Computed values

Within r2SCAN+rVV10, the reaction Ru(tmm)(CO)3 → Ru(tmm)(CO)2* + CO* (Ru(tmm)(CO)3 = tricarbonyl(trimethylenemethane)ruthenium) at a full inhibitor layer of pivalic acid (bound by tBuCOOH → C5H9O2* + ½ H2; 3.8 per nm²), less one molecule per cell, on bare Ru(0001) (1.57 nm² cell) (remark: the inhibitors move aside, over an unknown barrier) is found to have a Bader charge of the reacting C atom at the transition state of 0.66 e.